Simulation summary

Within r²SCAN+U, Ba2CoGe2O7 [P-42_1m] is found to have a rigidity modulus of 33.8 GPa, an E of 89.2 GPa, a lateral contraction ratio ν of 0.32, a density of 5.00 g/cm3, a modulus of hydrostatic compression of 82.5 GPa and a Ranganathan–Ostoja-Starzewski anisotropy index of 0.05.
SrMg2Au4Al [R-3m] was studied in DFT (r2SCAN), where its rigidity modulus equals 26.5 GPa, its E equals 70.3 GPa, its lateral contraction ratio ν equals 0.33, its density equals 9.54 g/cm3, its modulus of hydrostatic compression equals 64.0 GPa and its Ranganathan–Ostoja-Starzewski anisotropy index equals 1.1.